Simulation summary

Crystal	Space group	Case	Theory	Remark	Result
diamond-cubic Ge	Fd-3m	F on Ge's site	DD-RSH-CAM	this charge state isn't settled	shortest F–Ge bond length, q = -3 1.80 Å; F off-site displacement, q = -3 1.42 Å
wurtzite AlN with Gd on 41.7% of the cation sites	-	stress-free, one quasi-random Al28Gd20N48 cell, single domain	LDA	not checked against measurements	piezoelectric stress constant e33 2.05 C/m²; piezoelectric stress constant e31 -0.75 C/m²; piezoelectric stress constant e15 -0.46 C/m²; effective piezoelectric stress coefficient e31,f of a clamped film -1.99 C/m²
one Sn atom in Pd(111) (substitutional site, top surface layer)	-	-	BEEF-vdW on rescaled rev-vdW-DF2 geometries	the same calculation in rev-vdW-DF2 missed its lab check on pure metals	substitutional defect formation energy with chemical potentials from solid α-Sn and solid Pd -2.52 eV; ΔE_seg (this site minus the equivalent site at 4.5 Å depth) -0.26 eV
breaking of the Ge-Si bond in a cluster model of SiGe, GeHF2-SiH3, on reaction with F⁻ in the aqueous phase	-	explicit solvation by 3 further H2O, 1 mol dm⁻³ etchant, by an associative mechanism	LC-ωPBE-D3(BJ)/SMD//B3LYP-D4	this method missed its lab check; B3LYP-D4 and ωB97M-V disagree, so the saddle may be misplaced; ωB97M-V's barriers for Ge and SiGe are far above those from measured etch rates	free energy of activation ΔG_act (25 °C, max. rise from reactants or any prior minimum) 165.5 kJ/mol; log10 of the Eyring rate constant per bond (s⁻¹) at 25 °C and 1 M etchant -16.2
dissociation AlH(Me-amd)* → AlH* + Me-amd* on the Cu(111) surface	-	Me-amd: N,N'-dimethylacetamidinate	optB88-vdW//rev-vdW-DF2	this method puts whole depositions too far uphill	ΔE_r (each adsorbed species calculated separately) 1.15 eV
dissociation of [In(C6H4O2)(H2O)4]⁺ into [In(C6H4O2)(OH)(H2O)3] and H⁺ in aqueous solution	-	ligand, in any protonation state: catecholate	ωB97M-V/SMD//B3LYP-D4 with 12 explicit outer waters plus a DLPNO-CCSD(T) correction found without them	the same calculation in ωB97M-V/SMD missed its lab check; the method's mean absolute error on like measurements is 1.9 log units	acid dissociation constant (pKa) at 25 °C 5.7
WSe2 multilayer with 3 layers ordered AbA, CaC, AbA from bottom to top	-	notation starts at the bottom, capitals mark anions, subject to a perpendicular field D/ε0, positive when directed upward, structure kept fixed, step is the potential change from the lower vacuum to the upper, net of the bare applied-field drop	LDA	not checked against measurements	ΔV at D/ε_0 = -2 V/nm -3372.5 mV; ΔV at D/ε_0 = -1 V/nm -1686.3 mV; ΔV at D/ε_0 = -0.4 V/nm -674.5 mV; ΔV at D/ε_0 = 0 V/nm 0.0 mV; ΔV at D/ε_0 = 0.4 V/nm 674.5 mV; ΔV at D/ε_0 = 1 V/nm 1686.3 mV
PH3 at the mono-H-terminated Si(111) surface, one H per topmost Si	-	molecular adsorbate, areal density 0.87 nm⁻²	rev-vdW-DF2//r²SCAN+rVV10	not checked against measurements	E_ad (negative values indicate attraction to the surface) -0.14 eV
reaction Mo((CH3)3CN)2(N(CH3)2)2* → Mo(CH3C(CH2)(CH3)N)((CH3)3CN)(N(CH3)2)2* + H* on Mo/N-terminated β-Mo2N(001)	-	-	rev-vdW-DF2	this method puts whole depositions too far uphill	ΔE_r (each adsorbed species calculated separately) -0.19 eV
one silver atom on free-standing monolayer 1H-WS2 with a vacancy of one tungsten and three of its sulfur neighbours (cut from the upper face)	-	at the saddle point for penetration through the sheet	r²SCAN+rVV10	-	distortion energy of the sheet 1.02 eV
O substituting for one Si atom at a depth of 5.4 Å in Sc-terminated ScSi(010)	-	axes c < a < b, O relaxes off the site	rev-vdW-DF2	this method missed its lab check on pure metals	E_sub (O from H2O(g) − H2(g), Si to Si(s)) 0.07 eV
amorphous Si3N4 with 4.3 NH2 and 4.3 NH per nm²	-	RuO4 adsorbed on a full inhibitor layer of 1,2,4-triazole (bound by triazole + NH2* → C2H2N3* + NH3; 3.4 per nm²), 1.16 nm² cell, gas at 10 Pa	transition-state theory on r²SCAN+rVV10	not checked against measurements; one patch of a glass that a learned potential made; the slab has a lower form; with estimated vibrations	log10(equilibrium coverage) of the molecularly adsorbed species at 250 °C, as a fraction of sites and with reactions neglected -5.7